Task: estimate the PBEsol ΔSCF on r2SCAN geometries result for F on O's site in α-SnO in P4/nmm (charge +1, atom: Sn with 3 O at 2.14 to 2.23 Å and 1 F at 2.37 Å, 2.4 Å from the defect) (remark: such values missed their lab check, which had only other elements).
Answer: core-level Sn 3d binding-energy shift (relative to the perfect crystal) 0.37 eV

Q: What does r2SCAN+rVV10 give for wurtzite AlN with Mg on 12.5% of the cation sites and Mo on 4.17% of the cation sites (stress-free, one quasi-random Al40Mg6Mo2N48 cell)?
A: The volume per cation site is 21.54 Å³, the c/a ratio is 1.581 and the mean internal parameter u is 0.3852.

Task: estimate the r2SCAN meta-GGA result for the N_O-F_O complex in ordered Hf0.5Zr0.5O2 in Pc (an ordered alloy, in its lowest form at each charge) (remark: not checked against measurements).
Answer: relaxation volume (charge +2, Fermi level at the valence band top) 5.7 Å³, relaxation volume (charge +2, Fermi level at the conduction band bottom) 9.9 Å³, slope of the formation energy with tensile biaxial strain in the (001) plane (charge +2, Fermi level at the valence band top) -74 meV/% and slope of the formation energy with tensile strain under uniaxial stress along [100] (charge +2, Fermi level at the valence band top) -7 meV/%

Task: estimate the scalar-relativistic CCSD(T) result for an isolated pair of neutral S and Ga atoms (lowest electronic state found, relative to the separate atoms) (remark: not checked against measurements).
Answer: interaction energy (0.2 Å apart) 9372.2 eV, interaction energy (0.25 Å apart) 5840.3 eV, interaction energy (0.3 Å apart) 3776.0 eV, interaction energy (0.35 Å apart) 2540.5 eV, interaction energy (0.4 Å apart) 1782.7 eV and interaction energy (0.45 Å apart) 1299.9 eV

Q: What does PBEsol on r2SCAN+rVV10 geometries give for a Pca2_1 ZrO2 (001) slab in vacuum (5 cation layers) (polar axis c, bare, faces named by its polarization as cut) (remark: not checked against measurements)?
A: The energy of the crystal that it was cut from relative to the bulk monoclinic (P21/c) phase is 52.3 meV per cation.

Q: What does r2SCAN+rVV10 give for the reaction [C5H14NSi]* + Hf(NMe2)4 → NMe2* + [C5H14NSi]Hf(NMe2)3* (Hf(NMe2)4 = tetrakis(dimethylamido)hafnium) at a full inhibitor layer of (dimethylamino)trimethylsilane (bound by SiMe3(NMe2) → SiC5H14N* + ½ H2; 1.8 per nm²) on bare (111) face of platinum (1.67 nm² cell)?
A: The reacting Hf-N distance at the transition state (shorter of two) is 2.30 Å, the reacting Hf-N distance at the transition state (longer of two) is 2.61 Å and the reacting N-Pt distance at the transition state is 2.69 Å.

Task: estimate the r2SCAN+rVV10//rev-vdW-DF2 result for the (210) surface of IrAl in Pm-3m (outer planes as cut: Al/Ir/Al/Ir at depths of 0.0/0.7/1.3/2.0 Å) (remark: not checked against measurements).
Answer: surface energy (at mid-range chemical potentials) 2.40 J/m²

Q: What does HSE06 hybrid DFT give for the Ru_Hf defect in monoclinic hafnium oxide (charge -1, spin 1/2, about C1 symmetry, nucleus: Ru with 6 O at 1.99 to 2.23 Å, part of the defect and with the most spin) (remark: transition-metal guests' couplings missed their lab check; the orbital term is left out, and may be large)?
A: The isotropic ¹⁰¹Ru hyperfine coupling a is 74.9 MHz and the axial ¹⁰¹Ru hyperfine coupling b (A∥ = a + 2b) is -29.7 MHz.

Q: What does LAK on r2SCAN geometries give for a Zn atom (bonded to 4 O at 1.90 to 2.14 Å) in a-InGaZnO4 at a low density of 5.24 g/cm³ (defect-free, quenched sample 6) (remark: such values missed their lab check; a learned potential made the glass)?
A: The quadrupole coupling C_Q of ⁶⁷Zn is 31.3 MHz.

Task: estimate the r2SCAN+rVV10 result for a shorted capacitor of polar (Pca21) Hf0.5Zr0.5O2 (001) between Mo(110) electrodes (8 cation planes thick, ordered alloy, bcc Mo strained to fit the film, single domain, polarization counted from cubic fluorite, with Si in place of all the outermost cations at its top interface) (remark: not checked against measurements; an interface reacted).
Answer: difference between the polarities in the two interfaces' mean electron barrier (polarized up minus down) -0.30 eV, energy difference between the polarities (polarized up minus down) 0.26 J/m² and voltage on the top electrode that makes both polarities equally stable (to first order) -0.26 V

Task: estimate the r2SCAN-D4//ωB97X-D3(BJ) result for the reaction SnH3(CF3)(g) → SnH3(g) + CF3(g) (remark: not checked against measurements).
Answer: bond dissociation energy at 0 K 2.59 eV

Q: What does ωB97M-V//ωB97X-D3(BJ) give for the gas-phase dissociation TiCpH⁻ → TiH⁻ + Cp (remark: not checked against measurements; a ground state's spin is unsure; more diffuse functions might bind the anion more)?
A: The dissociation energy at 0 K is 3.87 eV.

Q: What does transition-state theory on optB88-vdW//r2SCAN+rVV10 give for (ethylcyclopentadienyl)(pyrrolyl)ruthenium adsorbed on a full inhibitor layer of (dimethylamino)trimethylsilane (bound by SiMe3(NMe2) → SiC5H14N* + ½ H2; 1.9 per nm²), less one molecule per cell, on bare (0001) face of ruthenium (1.57 nm² cell, gas at 10 Pa) (remark: not checked against measurements; with estimated vibrations)?
A: The log10 of the equilibrium fractional coverage by the intact molecule, ignoring reactions (250 °C) is 0.0.

Q: What does r2SCAN meta-GGA give for a freestanding 0.57 nm (110) film of copper dialuminide (CuAl2) in I4/mcm (5 atomic layers, both faces Al-terminated and cut 1.35 Å above the next Al layer, with 4.9 O atoms/nm² adsorbed in an ordered layer on the top face) (remark: not checked against measurements)?
A: The adsorption energy per O atom (against ½ O2, negative if bound, without zero-point energy) is -4.28 eV.

Task: estimate the r2SCAN meta-GGA result for an extra F atom in amorphous Mo2C (in one cell, at the highest saddle of the easiest endless path, with nearby atoms Mo 2.09, Mo 2.16, Mo 2.20, Mo 2.44, Mo 2.55 Å away) (remark: a learned potential made the glass).
Answer: Bader charge of F -0.82 e, rough partial volume of F 8.4 Å³ and largest displacement of a host atom (one of C) 0.95 Å

Task: estimate the r2SCAN+rVV10 result for a surface W atom (bonded to 10 W, and to F of the adsorbate; level with the adsorbate-free surface's top heavy atom; one of 3 alike) beside reacted HF (split into F (on W) and H (on W)) on bare W(110) (coverage 0.88 per nm²) (remark: other products may be lower).
Answer: shortest bond length W-W 2.67 Å, longest bond length W-W 3.20 Å and bond length W-F (to the adsorbate) 2.32 Å